First-principles data

We ran BEEF-vdW on rev-vdW-DF2 geometries on an ordered monolayer of the carboxylic acid C7HF5O2 (R-COOH → RCOO* + ½ H2, R = pentafluorophenyl) on unmodified rhodium (111) (coverage 4.02 molecules nm⁻², 2 per surface cell) (remark: this kind of calculation missed its lab check; such changes were mostly too negative) and found that its change in work function on coating is 0.32 eV.
We ran r2SCAN+rVV10 on rev-vdW-DF2 geometries on an ordered monolayer of the phosphonic acid C6H7O3P (R-PO(OH)2 → RPO3H* + H*, R = phenyl, H* on a surface anion) on uncoated rutile-phase GeO2(110) (coverage 3.74 molecules nm⁻², 2 per surface cell) (remark: this kind of calculation missed its lab check; sensitive to the slab's thickness; such changes were mostly too negative; a proton has passed between the heads, so the equation gives their average form) and found that its change in work function on coating (the step in the vacuum level, with no band bending) is -2.74 eV.
When an ordered monolayer of the sulfonic acid C12H26O3S (R-SO3H → RSO3* + ½ H2, R = dodecyl) on unmodified iridium (111) (coverage 3.93 molecules nm⁻², 1 per surface cell) is calculated with r2SCAN+rVV10 on rev-vdW-DF2 geometries (remark: this kind of calculation missed its lab check; such changes were mostly too negative), the change in work function on coating is -0.37 eV.
When an ordered monolayer of the alcohol C12H26O (R-OH → RO* + H*, R = dodecyl, H* on a surface anion) on uncoated wurtzite-phase ZnO (10-10) (coverage 3.98 molecules nm⁻², 2 per surface cell) is calculated with BEEF-vdW on rev-vdW-DF2 geometries (remark: this kind of calculation missed its lab check; such changes were mostly too negative; protons moved, so the layer isn't quite the equation's product), the change in work function on coating (the step in the vacuum level, with no band bending) is -0.92 eV.
We ran BEEF-vdW on rev-vdW-DF2 geometries on an ordered monolayer of C6H6O (R-OH → RO* + ½ H2, R = phenyl) on unmodified silver (111) (coverage 3.47 molecules nm⁻², 1 per surface cell) (remark: this kind of calculation missed its lab check; such changes were mostly too negative) and found that its change in work function on coating is 0.15 eV.
We ran optB88-vdW on rev-vdW-DF2 geometries on an ordered monolayer of the thiol C6HF5S (R-SH → RS* + ½ H2, R = pentafluorophenyl) on unmodified aluminum (111) (coverage 3.63 molecules nm⁻², 2 per surface cell) (remark: this kind of calculation missed its lab check; such changes were mostly too negative; noisy by about 0.05 eV; a thicker slab binds a little more weakly) and found that its change in work function on coating is 0.95 eV.
We ran BEEF-vdW on rev-vdW-DF2 geometries on an ordered monolayer of the amine C12H27N (R-NH2 → RNH2*, R = dodecyl) on bare tetragonal SrTiO3(001), SrO-ended (coverage 3.3 molecules nm⁻², 1 per surface cell) (remark: this kind of calculation missed its lab check; such changes were mostly too negative) and found that its change in work function on coating (the step in the vacuum level, with no band bending) is 0.18 eV.
When an ordered monolayer of the thiol C18H38S (R-SH → RS* + H*, R = octadecyl, H* on a surface anion) on uncoated hexagonal La2O3 (0001) (coverage 2.99 molecules nm⁻², 2 per surface cell) is calculated with r2SCAN+rVV10 on rev-vdW-DF2 geometries (remark: this kind of calculation missed its lab check; such changes were mostly too negative; includes a rearrangement of the surface), the change in work function on coating (the step in the vacuum level, with no band bending) is -0.22 eV.
We ran r2SCAN+rVV10 on rev-vdW-DF2 geometries on an ordered monolayer of the thiol C6H6S (R-SH → RS* + H*, R = phenyl, H* on a surface anion) on pristine (10-10) face of GaN (coverage 2.43 molecules nm⁻², 2 per surface cell) (remark: this kind of calculation missed its lab check; such changes were mostly too negative) and found that its change in work function on coating (the step in the vacuum level, with no band bending) is -0.64 eV.
When an ordered monolayer of the alcohol C10H5F17O (R-OH → RO* + H*, R = 1H,1H,2H,2H-perfluorodecyl, H* on a surface anion) on bare rutile SnO2(110) (3.11 molecules per nm², 2 per cell) is calculated with BEEF-vdW on rev-vdW-DF2 geometries (remark: this kind of calculation missed its lab check; sensitive to the slab's thickness; such changes were mostly too negative), the change in work function on coating (the step in the vacuum level, with no band bending) is 0.16 eV.
When an ordered monolayer of the silanetriol C18H40O3Si (O-H* + R-Si(OH)3 → O-Si(OH)2R* + H2O, R = octadecyl) on Si(111), with one OH on each top Si atom (3.13 molecules per nm², 2 per cell) is calculated with optB88-vdW on rev-vdW-DF2 geometries (remark: this kind of calculation missed its lab check; such changes were mostly too negative; the silanes aren't cross-linked), the change in work function on coating (the step in the vacuum level, with no band bending) is 0.01 eV.
We ran BEEF-vdW on rev-vdW-DF2 geometries on an ordered monolayer of the amine C8H19N (R-NH2 → RNH2*, R = octyl) on pristine (110) face of RuAl (coverage 3.99 molecules nm⁻², 1 per surface cell) (remark: this kind of calculation missed its lab check; r2SCAN+rVV10's magnetism here may be an artefact; such changes were mostly too negative) and found that its change in work function on coating is -2.57 eV.
When an ordered monolayer of the thiol C7H8S (R-SH → RS* + H*, R = benzyl, H* on a surface anion) on uncoated rutile-phase TiO2(110) (coverage 2.61 molecules nm⁻², 1 per surface cell) is calculated with BEEF-vdW on rev-vdW-DF2 geometries (remark: this kind of calculation missed its lab check; sensitive to the slab's thickness; such changes were mostly too negative), the change in work function on coating (the step in the vacuum level, with no band bending) is -0.51 eV.